Calculations on Sb substituting for S (next to 3 Ta) in MoTaS2Se2 [P3m1] (1 in 8) with DFT-PBE (remark: doubtful: it includes the strain energy of another functional's geometry) yield a substitution energy E_sub of 2.70 eV. Calculations on In substituting for Si (next to 1 Hf, 2 Si, 4 Ti and 2 Zr) in HfZrTi2Si4 [P-1] (1 in 16) with r2SCAN+D3(BJ)-ATM (remark: doubtful: it includes the strain energy of another functional's geometry) yield a substitution energy E_sub of 1.91 eV. Calculations on Mn substituting for Zn in MgZnO2 [Pmn21] (1 in 8) with DFT-PBE yield a substitution energy E_sub of 0.24 eV. With DFT-PBEsol, we obtain for Zn incorporated on the Mn sublattice (Zn_Mn) in RbMnSb [P4/nmm] (under -1.5% of biaxial strain in the (001) plane (on the ordered crystal's own axes), 1 in 8) a substitution energy E_sub of -0.35 eV. Calculations on Bi on a lattice site (Bi_Si) in Si (1 in 54) with rev-vdW-DF2 (remark: doubtful: it includes the strain energy of another functional's geometry) yield a substitution energy E_sub of 1.74 eV. Calculations on Sn substituting for Ga in InGaAl2Sb4 [Amm2] (1 in 4) with PBE+D3 (remark: doubtful: it includes the strain energy of another functional's geometry) yield a substitution energy E_sub of 0.68 eV. With MACE-MPA-0+D3(BJ) (machine-learned potential), we obtain for Br incorporated on the Se sublattice (Br_Se) in 2H-WSe2 (1 in 16) a substitution energy E_sub of 0.36 eV. Calculations on Pb incorporated on the Sb sublattice (Pb_Sb) in half-Heusler ScNiSb [F-43m] (1 in 8) with PET-OMat-S (machine-learned potential) yield a substitution energy E_sub of 1.32 eV. With vdW-DF-cx, we obtain for Ti incorporated on the Zr sublattice (Ti_Zr) in ZrTa2C3 [P-3m1] (1 in 4) (remark: doubtful: it includes the strain energy of another functional's geometry) a substitution energy E_sub of 0.18 eV. With DFT-PBE, we obtain for Se incorporated on the P sublattice (Se_P) (next to 6 Nb) in TaNb5As3P3 [C2] (1 in 9) (remark: doubtful: it includes the strain energy of another functional's geometry) a substitution energy E_sub of 0.55 eV. Calculations on Mg incorporated on the In sublattice (Mg_In) in YInN2 [P4/mmm] (1 in 8) with DFT-PBE yield a substitution energy E_sub of -0.99 eV. Calculations on Nb incorporated on the W sublattice (Nb_W) in WMo3N4 [P-3m1] (1 in 4) with DFT-PBEsol yield a substitution energy E_sub of -1.95 eV. With PET-OMat-S (machine-learned potential), we obtain for Ge incorporated on the Si sublattice (Ge_Si) in LaCu2Si2 [I4/mmm] (1 in 10) a substitution energy E_sub of 0.06 eV. Calculations on Bi incorporated on the Cd sublattice (Bi_Cd) in Pb2CdS2Se [P3m1] (1 in 4) with rev-vdW-DF2 (remark: doubtful: it includes the strain energy of another functional's geometry) yield a substitution energy E_sub of 0.77 eV. With MACE-MPA-0 (machine-learned potential), we obtain for Bi incorporated on the Sn sublattice (Bi_Sn) (site 5 of 6) in Sn6Ge3Si5 [P1] (1 in 12) a substitution energy E_sub of 0.40 eV. With PET-OMAD-S (machine-learned potential), we obtain for Si incorporated on the Al sublattice (Si_Al) in Ga2AlAsSb2 [P3m1] (1 in 4) a substitution energy E_sub of 0.65 eV. Calculations on Si incorporated on the As sublattice (Si_As) in rock salt AlAs (1 in 27) with DFT-r2SCAN (remark: doubtful) yield a substitution energy E_sub of 1.51 eV. Calculations on Ga incorporated on the C sublattice (Ga_C) (next to 4 C) in SiC [Pmm2] (under +2.4% of biaxial strain in the (010) plane, 1 in 16) with SevenNet-0 (machine-learned potential) yield a substitution energy E_sub of -3.51 eV. With revPBE, we obtain for O incorporated on the C sublattice (O_C) in Ti2C [C2/m] (1 in 12) (remark: doubtful: it includes the strain energy of another functional's geometry) a substitution energy E_sub of -2.92 eV. With PET-OMat-S (machine-learned potential), we obtain for P incorporated on the S sublattice (P_S) in Mg2SSe [I-4m2] (1 in 8) a substitution energy E_sub of 2.85 eV. With r2SCAN+rVV10, we obtain for Si incorporated on the Ga sublattice (Si_Ga) (site 2 of 2) in Ga2NbSbO8 [Cm] (1 in 8) a substitution energy E_sub of -0.58 eV. Calculations on Bi incorporated on the Se sublattice (Bi_Se) (next to 4 Zn) in Cd2Zn3Se3Te2 [Cm] (1 in 9) with MACE-MPA-0 (machine-learned potential) yield a substitution energy E_sub of 1.64 eV. Calculations on Cd incorporated on the Ga sublattice (Cd_Ga) (site 1 of 2) in Ag2Ga [P-62m] (1 in 9) with PET-MAD-S 1.6 (machine-learned potential) yield a substitution energy E_sub of -0.08 eV. Calculations on Ga incorporated on the Ge sublattice (Ga_Ge) (site 1 of 2) in HfGe2SiO8 [Pmmm] (1 in 6) with DFT-PBE yield a substitution energy E_sub of 0.75 eV. Calculations on Ge incorporated on the Ga sublattice (Ge_Ga) (site 1 of 2) in GaSe [P-6m2] (1 in 16) with PBE+D3(BJ) yield a substitution energy E_sub of 1.52 eV. Calculations on La substituting for Ta in TaIrO4 [Pmn21] (1 in 4) with vdW-DF-cx yield a substitution energy E_sub of -1.71 eV. Calculations on Ge incorporated on the N sublattice (Ge_N) (site 3 of 4) in Ga3AlN4 [P3m1] (1 in 16) with DFT-PBEsol yield a substitution energy E_sub of 5.56 eV. Calculations on Bi incorporated on the Se sublattice (Bi_Se) (site 3 of 3) in In3GaTeSe3 [P3m1] (1 in 12) with DFT (LDA) (remark: doubtful: it includes the strain energy of another functional's geometry) yield a substitution energy E_sub of 1.87 eV. With PET-OMat-S (machine-learned potential), we obtain for Cl incorporated on the Te sublattice (Cl_Te) in NiAs-type ZrTe (1 in 18) a substitution energy E_sub of 0.26 eV. With AM05, we obtain for Se substituting for Sb in hexagonal Rb3Sb [P63/mmc] (1 in 6) (remark: doubtful: it includes the strain energy of another functional's geometry) a substitution energy E_sub of -1.14 eV. With DFT-PBEsol, we obtain for S incorporated on the B sublattice (S_B) in Li3Zr2Ir3B [R3m] (1 in 4) a substitution energy E_sub of -0.23 eV. Calculations on Ga incorporated on the Cd sublattice (Ga_Cd) in CdCl2 [C2/m] (1 in 12) with vdW-DF-cx (remark: doubtful: it includes the strain energy of another functional's geometry) yield a substitution energy E_sub of 1.11 eV.